Simulation summary

Calculations on single Ga adatom on a free-standing pristine 1T-PtS2 monolayer (adatom at its binding site) with r2SCAN+rVV10 yield an electrons lost by Ga according to Bader charge analysis of 0.64 e, a shortest Ga-S distance of 2.61 Å and a shortest Ga-Pt distance of 3.11 Å. Calculations on the reaction Zr* + 4 F* + HCl(g) → Zr vacancy + ZrF3Cl(g) + HF(g) at a top Zr atom (originally bonded to 6 F) on amorphous ZrF4 model (1.39 nm² surface cell) with r2SCAN+rVV10 (remark: this method missed its lab check on which materials etch; one site of one small amorphous model) yield an overall reaction energy per removed atom of 3.17 eV. Calculations on an O atom (bonded to 1 In and 2 Ga; 3.60 Å from the defect) at an O vacancy holding one H (charge -1; as H on metal; the missing O was bonded to 1 In, 1 Ga and 1 Zn; nearest metals In at 2.0 Å, Zn at 2.1 Å, Ga at 2.6 Å, Ga at 3.2 Å and Zn at 3.5 Å) in amorphous multicomponent oxide with In, Ga and Zn cations in a mole ratio of 1:2:1 with HSE06 on r2SCAN geometries (remark: such values missed their lab check; a learned potential made the glass; metals trap two of the electrons, and in HSE06 such forms are almost never as stable as charge +1; includes a lasting rearrangement of the glass) yield a NQCC C_Q for ¹⁷O of 5.88 MHz. Calculations on H2 adsorbed on a full inhibitor layer of acetylacetone (enol) (bound by Hacac + OH* → C5H7O2* + H2O; 2.8 per nm²) on Cu2O(100) with 5.6 bridging OH/nm² (model of native copper oxide) (1.43 nm² supercell) with HSE06-D3(BJ)//r2SCAN+rVV10 (remark: r2SCAN+rVV10 missed its lab check on layers' densities and losses) yield an E_ads of the molecule (negative = bound) of -0.06 eV.